* trigonal SrZn2P2 (P-3m1): r²SCAN electronic permittivity 9.55
* ScHg4H3 (P3m1): PBEsol density 10.69 g/cm³, states at Fermi level 0.16 per eV per atom